Computed values

optB86b-vdW gives ordered Sc0.75Al0.25N (space group R-3m, No. 166) a theoretical band gap of 0.2 eV.
HISS predicts that TaWSi2As2 (space group P4mm, No. 99) has a theoretical band gap of 0.0 eV.